Q: What does r²SCAN give for Ba3Gd2IrO9 (P-3m1, #164)?
A: The net magnetic moment is 0.7 μB per atom.

Q: What does r2SCAN+rVV10 give for In4Sn2Bi5 (C2/m)?
A: The volume is 31 Å³ per atom.

Q: What does r2SCAN+rVV10 shifted to the HSE06 gap give for K2SnAsH (P2_1/m, #11)?
A: The computed onset above band gap is 0.10 eV, the onset of direct absorption at 10 per μm is 2.45 eV, the direct absorption at 589 nm is 4.0 per μm and the efficiency of an ideal solar cell 0.5 μm thick by direct absorption is 27.7 %.

Q: What does r²SCAN give for SnP3O9 (P312, #149)?
A: The electrons per atom (filled shells, O 2p) is 4.9 and the band centre from the valence band top (filled shells, O 2p) is -4.21 eV.